Simulation summary

Formula	Symmetry	System	Theory	Remark	Result	observed
ordered ScSe₀.₂S₀.₈	Immm	-	PET-OMAD-S (machine-learned potential)	-	shear modulus (Hill average) 53.70 GPa; Young's modulus (Hill average) 136.4 GPa; Poisson's ratio (Hill average) 0.270; longitudinal speed of sound in a polycrystal 6.459 km/s; transverse speed of sound in a polycrystal 3.624 km/s; elastic Debye temperature 462.1 K	-
Mn₂PbF₆	P3̄1m	-	SevenNet-l3i5 (machine-learned potential)	-	shear modulus (Hill average) 20.83 GPa; Young's modulus (Hill average) 56.25 GPa; elastic constant C11 96.98 GPa; elastic constant C12 56.22 GPa; elastic constant C13 51.54 GPa; elastic constant C33 66.10 GPa	-
Sn₄Cu₂VZr	P4mm	on the lattice of ZrVCu2Ge4	PET-OMat-S (machine-learned potential)	-	shear modulus (Hill average) 68.25 GPa; Young's modulus (Hill average) 187.6 GPa; elastic constant C11 329.4 GPa; elastic constant C12 301.3 GPa; elastic constant C13 192.8 GPa; elastic constant C33 273.7 GPa	-
AlGa₄AsN₆	R3	-	DFT-PBEsol	doubtful: the cell is unstable against strain in DFT	shear modulus (Hill average) 51.52 GPa; Young's modulus (Hill average) 140.4 GPa; elastic constant C11 251.6 GPa; elastic constant C12 179.0 GPa; elastic constant C13 95.19 GPa; elastic constant C33 292.1 GPa	-
GaAgTe₂	P4̄m2	-	PET-OMat-S (machine-learned potential)	-	shear modulus (Hill average) 15.86 GPa; Young's modulus (Hill average) 42.00 GPa; elastic constant C11 63.26 GPa; elastic constant C12 20.89 GPa; elastic constant C13 33.69 GPa; elastic constant C33 55.84 GPa	-
Mn₄Ta₂GeSi	P4/mmm	-	PET-OMat-S (machine-learned potential)	-	shear modulus (Hill average) 93.30 GPa; Young's modulus (Hill average) 245.4 GPa; elastic constant C11 342.0 GPa; elastic constant C12 165.7 GPa; elastic constant C13 145.5 GPa; elastic constant C33 399.2 GPa	-
CrRu5	Cmmm	-	MACE-MPA-0 (machine-learned potential)	-	shear modulus (Hill average) 177.0 GPa; Young's modulus (Hill average) 441.8 GPa; Poisson's ratio (Hill average) 0.248; longitudinal speed of sound in a polycrystal 6.857 km/s; transverse speed of sound in a polycrystal 3.970 km/s; elastic Debye temperature 547.8 K	-
hcp Li	P6₃/mmc	-	DFT-PBEsol	doubtful: the result may have an error that comes from the set-up or the analysis	shear modulus (Hill average) 4.52 GPa; Young's modulus (Hill average) 12.23 GPa	Li (bcc, Im-3m): Young's modulus 11.47 GPa (83 K); Li (β (bcc, A2), Im-3m): shear modulus 4.2 GPa
Rh5NiCu4	P3m1	-	SevenNet-0 (machine-learned potential)	-	shear modulus (Hill average) 55.78 GPa; Young's modulus (Hill average) 152.9 GPa; elastic constant C11 294.0 GPa; elastic constant C12 191.1 GPa; elastic constant C13 132.4 GPa; elastic constant C33 284.8 GPa	-
Ni7Cu2	P-62m	-	DFT-r2SCAN	doubtful	shear modulus (Hill average) 70.62 GPa; Young's modulus (Hill average) 189.2 GPa; elastic constant C11 322.5 GPa; elastic constant C12 157.4 GPa; elastic constant C13 111.4 GPa; elastic constant C33 358.8 GPa	-
VRbBr₆	F4̄3m	-	DFT-PBEsol	-	shear modulus (Hill average) 2.48 GPa; Young's modulus (Hill average) 6.85 GPa; elastic constant C11 11.32 GPa; elastic constant C12 8.77 GPa; elastic constant C44 3.87 GPa	-
YGaF6	Fm-3m	-	DFT (LDA)	-	shear modulus (Hill average) 40.96 GPa; Young's modulus (Hill average) 108.8 GPa; elastic constant C11 266.6 GPa; elastic constant C12 25.42 GPa; elastic constant C44 15.79 GPa	-